{"formula": "magnesium orthogermanate", "sg": "Imma", "case": "at 4 GPa", "xc": "r2SCAN meta-GGA", "longest O bond length in the first coordination shell [Å]": 2.030, "volumetric strain [%]": -2.345}
{"formula": "MgNaAgSnS4", "sg": "I-4", "xc": "PET-OMat-S (machine-learned potential)", "G_Hill [GPa]": 12.66, "Young's modulus E in the Hill approximation [GPa]": 34.39, "C11 [GPa]": 52.31, "C12 [GPa]": 36.16, "C13 [GPa]": 34.87, "C33 [GPa]": 49.08}
{"formula": "Ga3Al2As2Sb3", "sg": "R3m", "xc": "HSE06 hybrid DFT", "mean atomic volume [A^3/atom]": 26.5}
{"formula": "Sc2SrSnO6", "sg": "R3", "case": "on the lattice of Sc2CaSnO6", "xc": "DD-r2SCANH", "calculated minimum direct band gap [eV]": 6.328}
{"formula": "Be2Zr", "sg": "P6/mmm", "xc": "r2SCAN meta-GGA", "product of resistivity and electron mean free path in the ab plane [10⁻¹⁶ Ω m²]": 12.48, "ρ0 × λ (∥ c) [10⁻¹⁶ Ω m²]": 6.737}
{"formula": "InGa4P3As2", "sg": "R3m", "xc": "r2SCAN meta-GGA", "calculated energy gap [eV]": 1.20}
{"formula": "Ga4AlAsBi4", "sg": "R3m", "xc": "r2SCAN meta-GGA", "mean atomic volume [A^3/atom]": 30.2}
{"formula": "ZnCdAl2Br8", "sg": "P1", "xc": "HSE06+D3(BJ)", "calculated minimum direct band gap [eV]": 3.907, "G_Hill [GPa]": 7.71, "Young's modulus E in the Hill approximation [GPa]": 19.04, "Poisson's ratio (Hill)": 0.235}